- Pb2Se3 in C2/c, #15: PET-OMAD-S (machine-learned potential) (remark: doubtful: it relaxed to a cell whose proportions differ from the given one's by over 8%) average volume per atom 27.2 Å³/atom
- Sc3SiS2 in Immm, #71: PET-OMat-S (machine-learned potential) average volume per atom 18.7 Å³/atom
- CuMg2GaTe4 in I-42m, #121: r²SCAN theoretical minimum vertical band gap 1.310 eV
- AuAlTi2O6 in P4/mmm, at 9 GPa: GGA-PBEsol (remark: doubtful: the average over energy may be far from the value at the Fermi level itself, and can even change the other way) DOS near EF (about ±0.2 eV) 0.212 states/eV per atom
- Li2CAs2 in I4/mmm, #139: GGA-PBEsol lowest optical-branch frequency at the BZ center (negative for an imaginary mode) 40.41 cm^-1
- NiN4H6O4 in C2/m, at 2 GPa: HSE lowest photon energy hν with α ≥ 10 μm⁻¹ 4.067 eV, spectral reflectance at 589 nm 9.896 %, 589 nm refractive index 1.918, extinction coefficient κ (λ = 589 nm) 0.000, 193 nm refractive index 1.634, extinction coefficient κ (λ = 193 nm) 0.747
- YbIn2O4 in C2/m: GGA-PBEsol formation energy from the elements -2.10 eV atom⁻¹
- Ag2Al in Pmmn, #59, -1% biaxial strain in the (001) plane: r²SCAN unit cell dimension a 2.938 angstrom, unit-cell edge length b 3.921 angstrom, c 8.594 angstrom, density 8.141 g/cm^3, average nearest-neighbor distance 2.770 angstrom, minimum first-shell coordination distance d_min of Al 2.752 angstrom; vs experiment: unstrained Ag2Al (Mg type (hP2), P63/mmc): density = 8.12 g/cm³
- Sr3Bi2O8 in R-3m: evGW0@PBEsol theoretical minimum vertical band gap 3.307 eV
- CsRbAgBi in Ama2, #40: MS0 (remark: doubtful) harmonic mean of the directional hole effective masses 1.942 mₑ
- La2P in I4/mmm, #139, -0.75% biaxial strain in the (001) plane: GGA-PBEsol DOS near EF (about ±0.2 eV) 1.239 states/eV per atom, total energy per atom referenced to zero strain 1.288 meV/atom, mean in-plane stress (negative in compression) -0.975 GPa
- chalcopyrite CdSiP2, -1.6% uniaxial strain along [110]: WC electron effective mass 0.33 mₑ
- Ta2RuPt in Cmmm, -1.6% uniaxial strain along [001]: GGA-PBEsol average volume per atom 15.7 Å³/atom
- Sr3CaO4 in Cmmm, #65: GGA-PBEsol (remark: doubtful) electron effective mass 0.52 mₑ
- CdNb2O6 in C2/m, -2.4% biaxial strain in the (001) plane: LDA average volume per atom 12.5 Å³/atom
- VW3S4Te4 in P3m1, #156: TPSS theoretical VBM–CBM gap 0.00 eV
- L12 Fe3Ga, -2.25% uniaxial strain along [111], other dimensions held: LDA (VWN) DOS near EF (about ±0.2 eV) 0.693 states/eV per atom, average electron speed at the Fermi level 2.564 10⁵ m/s, spin polarization P close to the Fermi level 7.12 %, maximum site-projected spin moment 2.221 μ_B; vs experiment: unstrained Fe3Ga (Fm-3m): ordered moment = 2.18 μB (for Fe, 298 K, site D)
- MgVH6 in R-3m: r²SCAN net spin moment 0.17 μB/atom
- C5H4N2O2 in P21/m, -1% uniaxial strain along [010]: rVV10 total energy per atom referenced to zero strain 0.078 meV/atom, stress along the uniaxial loading direction (positive for tension) -0.256 GPa
- ZnBr3 in C2: PET-OMat-S (machine-learned potential) lowest optical-branch frequency at the BZ center (negative for an imaginary mode) 25.19 cm^-1
- C10H24P2O4 in C2/m, #12: r²SCAN+D4 electron effective mass 1.96 mₑ
- Mn2Pt3 in I4/mmm, #139: revTPSS (remark: not the ground state) net spin moment 1.78 μB/atom
- PtPd3Ni2Si3 in Amm2: vdW-DF2 theoretical VBM–CBM gap 0.00 eV
- La2Au2CuPt3 in Cm, #8, +2.4% biaxial strain in the (001) plane, other dimensions held: r²SCAN total energy per atom referenced to zero strain 16.03 meV/atom, mean in-plane stress (negative in compression) 5.078 GPa
- Co4Pd3Ni2 in C2/m: EAM (force field) shear modulus (VRH average) 53.32 GPa, Young's modulus (Voigt–Reuss–Hill average) 144.8 GPa, isotropic Poisson ratio (VRH) 0.358, speed of sound (longitudinal, polycrystalline) 4.926 km/s, polycrystalline transverse sound velocity 2.319 km/s, Debye temperature (elastic) 334.7 K
- CoBi2O6 in P-31m, #162: SevenNet-l3i5 (machine-learned potential) shear modulus (VRH average) 28.01 GPa, Young's modulus (Voigt–Reuss–Hill average) 76.06 GPa, c11 173.7 GPa, c12 99.33 GPa, c13 54.43 GPa, c33 96.91 GPa
- HfZrSnS3Se3 in Cm: r²SCAN+D3(BJ) (remark: doubtful) extinction coefficient κ (λ = 589 nm) 0.982
- Ca2MgTe3 in Immm, #71: WC average volume per atom 29.5 Å³/atom
- Hg6Se5Te in P-3m1, #164: HSE theoretical VBM–CBM gap 0.00 eV
- NbW2Pt2Al4 in C222, #21, at 4 GPa: HSE03 theoretical VBM–CBM gap 0.00 eV
- Ga3TeSe2 in C2/m: rev-vdW-DF2 formation energy from the elements -0.47 eV atom⁻¹
- Ba3Mn2FeO9 in P3m1, +1.5% biaxial strain in the (0001) plane: MACE-MPA-0 (machine-learned potential) (remark: doubtful) average volume per atom 13.3 Å³/atom